Calculations on the reaction Zr(TMEDA)* + 4 F* → Zr vacancy + ZrF4(TMEDA)(g) (TMEDA = tetramethylethylenediamine) at a top Zr atom (originally bonded to 6 F) on (-111) surface of β-ZrF4 (A = 1.80 nm² per surface cell) with HSE06-D3(BJ)//r²SCAN+rVV10 (remark: not checked against measurements) yield a desorption energy of the etch product of 2.18 eV. Calculations on the reaction Zn(Me2amd)* + F* → Zn vacancy + ZnF(Me2amd)(g) (Me2amd = N,N'-dimethylacetamidinate) at a top Zn atom (originally bonded to 5 F) on ZnF2(110) facet (A = 1.65 nm² per surface cell) with r²SCAN+rVV10 (remark: not checked against measurements) yield a desorption energy of the etch product of 4.16 eV. Calculations on the reaction Hf(hfac)2* + 2 Cl* → Hf vacancy + HfCl2(hfac)2(g) at a top Hf atom (originally bonded to 4 O and 3 Cl) on chlorinated monoclinic HfO2(-111), with 9.2 Cl per nm² (1.31 nm² cell) with r²SCAN+rVV10 (remark: not checked against measurements; includes the strain of a crowded layer; may include a rearrangement of the surface) yield a desorption energy of the etch product of 1.90 eV. Calculations on the reaction GaCl2* + F* → Ga vacancy + GaFCl2(g) at a top Ga atom (originally bonded to 5 F) on 5-coordinated surface site of GaF3 (01-12) (A = 2.01 nm² per surface cell) with r²SCAN+rVV10 (remark: not checked against measurements; a state may be metastable) yield a desorption energy of the etch product of 3.77 eV. Calculations on the reaction ZnCl2(N2H4)* + 2 H* (on O) → Zn vacancy holding 2 H + ZnCl2(N2H4)(g) at a top Zn atom (originally bonded to 3 O) on clean w-ZnO(10-10) (A = 1.34 nm² per surface cell) with rev-vdW-DF2//r²SCAN+rVV10 (remark: not checked against measurements; a state may be metastable) yield a desorption energy of the etch product of 3.32 eV. With r²SCAN+rVV10, we obtain for the reaction Mg(NH3)* + 2 F* → Mg vacancy + MgF2(NH3)(g) at a top Mg atom (originally bonded to 5 F) on MgF2(110) facet (A = 1.58 nm² per surface cell) (remark: not checked against measurements) a desorption energy of the etch product of 6.34 eV. With rev-vdW-DF2//r²SCAN+rVV10, we obtain for the reaction Hf(OCH3)* + 3 F* → Hf vacancy + HfF3(OCH3)(g) at a top Hf atom (originally bonded to 6 F) on HfF4(100) facet (A = 1.52 nm² per surface cell) (remark: not checked against measurements) a desorption energy of the etch product of 3.10 eV. With ωB97M-V//r²SCAN+rVV10, we obtain for the reaction In(acac)* + 2 F* → In vacancy + InF2(acac)(g) at a top In atom (originally bonded to 6 F) on InF3(01-12) facet (A = 1.17 nm² per surface cell) (remark: not checked against measurements) a desorption energy of the etch product of 4.37 eV. With r²SCAN+rVV10, we obtain for the reaction ScI3* → Sc vacancy + ScI3(g) at a top Sc atom (originally bonded to 5 F) on 5-coordinated surface site of ScF3 (100) (A = 1.62 nm² per surface cell) (remark: not checked against measurements; a state may be metastable; the vacancy's form may be peculiar to r2SCAN+rVV10) a desorption energy of the etch product of 4.59 eV. With ωB97M-V//r²SCAN+rVV10, we obtain for the reaction InCl3(en)* + 3 H* (on O) → In vacancy holding 3 H + InCl3(en)(g) (en = ethylenediamine) at a top In atom (originally bonded to 5 O) on bare (111) facet of bixbyite-structured In2O3 (A = 1.78 nm² per surface cell) (remark: not checked against measurements; a state may be metastable; the last uptake includes an O atom's return to its site) a desorption energy of the etch product of 3.70 eV. Calculations on the reaction AlCl3* → Al vacancy + AlCl3(g) at a top Al atom (originally bonded to 2 O and 2 F) on amorphous Al2O3 with 7.2 F per nm² (1.11 nm² cell) with HSE06-D3(BJ)//r²SCAN+rVV10 (remark: not checked against measurements; a state may be metastable; one patch of a glass that a learned potential made; the surface is metastable, as it has a lower form) yield a desorption energy of the etch product of 2.22 eV. Calculations on the reaction Al(CH3)* + 2 F* → Al vacancy + AlF2(CH3)(g) at a top Al atom (originally bonded to 4 F and 2 O) on AlOF (amorphous) (with surface reconstruction, 1.39 nm² surface cell) with ωB97M-V//r²SCAN+rVV10 (remark: not checked against measurements; one site of one small amorphous model) yield a desorption energy of the etch product of 5.00 eV.